According to PBEsol, the point defect Zn(Al) (site 1 of 2) in MnAl₃ in I4/mmm, #139 (1 in 27) has a substitution energy of -0.10 eV.
According to r²SCAN+D3(BJ), the point defect Y(La) (17-fold site) in La₃Ru₂Zn₉ in C2/m, #12 (1 in 6) has a substitution energy of -0.18 eV.
According to r2SCAN, the point defect Ca(In) in φ-AgIn₂ (1 in 16) has a substitution energy of -1.27 eV.
According to optB86b-vdW, the point defect Re(Zr) in CdI2-type zirconium ditelluride (1 in 9) (remark: doubtful: it includes the strain energy of another functional's geometry) has a substitution energy of 3.91 eV.
According to HSE06, the point defect P(Te) (3-fold site) in Chevrel-phase Mo₃Te₄ (1 in 16) has a substitution energy of 1.06 eV.
According to r2SCAN, Au substituting for Ag in AgTaCl6 in R-3 (1 in 4) has a substitution energy of 1.48 eV.
According to TM, the point defect Ir(Sb) (next to 6 Se) in Sb₂Se₂Te in R3m, #160 (1 in 14) (remark: doubtful: it includes the strain energy of another functional's geometry) has a substitution energy of 0.71 eV.
At the r2SCAN level, the point defect C(S) (6-fold site) in Nb₃S₄ in P6₃/m, #176 (1 in 16) shows a substitution energy of 2.53 eV.
According to mBEEF, the point defect N(O) (site 3 of 3) in WPO₅ in C2/c, #15 (1 in 20) (remark: doubtful: it includes the strain energy of another functional's geometry) has a substitution energy of 2.48 eV.
At the r2SCAN level, Sb substituting for Zn in Cd2ZnWO6 in P21/c (1 in 4) shows a substitution energy of 3.11 eV.
According to MS-B86bl, the point defect Se(Te) (3-fold site) in Sn₂Te₃ in R-3m, #166 (1 in 21) (remark: doubtful: it includes the strain energy of another functional's geometry) has a substitution energy of -0.15 eV.
According to r2SCAN, the point defect As(Pd) in Pd₃In₇ in Im-3m, #229 (1 in 12) has a substitution energy of 2.07 eV.
At the HSE06 level, the point defect Br(O) (4-fold site) in gamma-Ba₄Ta₂O₉ in P6₃/m, #176 (1 in 18) shows a substitution energy of 3.19 eV.
At the HSE06 level, the point defect S(Cl) in Rb₂AuCl in R-3m, #166 (1 in 7) shows a substitution energy of 3.23 eV.
According to N12, the point defect F(O) (4-fold site) in Ti₃O₄ in I4/mmm, #139 (1 in 20) (remark: doubtful: it includes the strain energy of another functional's geometry) has a substitution energy of 0.47 eV.
At the optB88-vdW level, the point defect Ba(La) in LaIrAl₆ in P4/mmm, #123 (1 in 4) (remark: doubtful: it includes the strain energy of another functional's geometry) shows a substitution energy of 0.51 eV.
At the r2SCAN level, the point defect N(C) (next to 6 Nb) in TaNb₂MoC₂ in P3m1, #156 (1 in 8) shows a substitution energy of -0.98 eV.
At the r2SCAN level, the point defect Mn(Ni) in FeNi₂S₄ in I4₁/amd, #141 (1 in 8) (remark: doubtful: it includes the strain energy of another functional's geometry) shows a substitution energy of -1.52 eV.
According to PET-OMAD-S (machine-learned potential), Ga substituting for Sn in ScCuSnSe2Te in Cmcm (1 in 6) has a substitution energy of 0.19 eV.
At the PBEsol level, the point defect O(N) in InGaNSb in Pmn2₁, #31 (1 in 8) shows a substitution energy of -2.05 eV.
At the PET-OMat-S (machine-learned potential) level, the point defect Ge(Si) in CaMnRuSi₂ in I-4m2, #119 (1 in 10) shows a substitution energy of 0.34 eV.
At the PET-MAD-S 1.6 (machine-learned potential) level, Si substituting for Ge in V6SnGe in Pm-3 (1 in 4) shows a substitution energy of -0.43 eV.
At the HSE06 level, Cl substituting for S (site 1 of 2) in Zn4S2SeTe in Pm (under -2.4% of biaxial strain in the (001) plane ({10-10} on the underlying hexagonal axes), 1 in 8) (remark: doubtful: it includes the strain energy of another functional's geometry) shows a substitution energy of 1.67 eV.
According to r2SCAN, Ga substituting for Si in MgSnSi2O7 in C2 (1 in 6) has a substitution energy of 5.75 eV.
At the r²SCAN+D3(BJ)-ATM level, Zn substituting for Ga in In3GaP3As in Amm2 (1 in 4) shows a substitution energy of 0.93 eV.
At the MACE-MPA-0 (machine-learned potential) level, the point defect H(O) (site 1 of 6) in Y₄Zr₃O₁₂ in P-1, #2 (1 in 24) shows a substitution energy of 4.48 eV.
According to r2SCAN, La substituting for U in UCoAs2 in P4/nmm (1 in 8) (remark: doubtful: it includes the strain energy of another functional's geometry) has a substitution energy of -2.55 eV.
At the PBEsol level, the point defect Cl(Se) (next to 1 Mg and 3 Zn) in ordered Mg₀.₅Zn₀.₅Se in P3m1, #156 (1 in 18) (remark: doubtful) shows a substitution energy of 0.94 eV.
At the WC level, the point defect Pb(Au) in AuCuIn₂Te₄ in I-42m, #121 (1 in 5) (remark: doubtful: it includes the strain energy of another functional's geometry) shows a substitution energy of 0.54 eV.
At the BEEF-vdW level, the point defect Sn(Al) (5-fold site) in Ca₂Pt₄Al₃Si in P-4m2, #115 (1 in 12) (remark: doubtful: it includes the strain energy of another functional's geometry) shows a substitution energy of 0.94 eV.
At the rVV10 level, the point defect Pb(Sn) in HfZr₂SnSe₈ in P-3m1, #164 (1 in 4) shows a substitution energy of 0.96 eV.
According to PET-MAD-S 1.6 (machine-learned potential), the point defect I(Te) (site 2 of 4) in HfTiSe₂Te₂ in P3m1, #156 (1 in 12) (remark: doubtful: it includes the strain energy of another functional's geometry) has a substitution energy of -0.46 eV.